First-principles data

| crystal | space group | system | theory | E_surf [J/m²] |
|---|---|---|---|---|
| tetragonal Cs2AuH5(100) slab | I4mm | slab thickness = 6.2 Å | PBEsol | 0.14 |